First-principles data

According to transition-state theory on ωB97M-V//r2SCAN+rVV10 (no better than guessing on published processes), the initial uptake of dicarbonyl(methylcyclopentadienyl)(nitrosyl)molybdenum with no inhibitor on amorphous Si3N4 with 4.3 NH2/nm² and 4.3 NH/nm² vs amorphous SiO2 with 4.1 OH/nm² (under 10 Pa of precursor) (remark: r2SCAN+rVV10 missed its lab check on sticking probabilities; first steps on ideal surfaces, not a film's selectivity; one patch of a glass that a learned potential made; the slab has a lower form; this approach missed its lab check on selectivity) has a log10 of the uptake rate ratio of Si3N4 to SiO2 at 150 °C of 3.7, a log10 of the uptake rate ratio of Si3N4 to SiO2 at 250 °C of 3.1 and a log10 of the uptake rate ratio of Si3N4 to SiO2 at 350 °C of 2.6.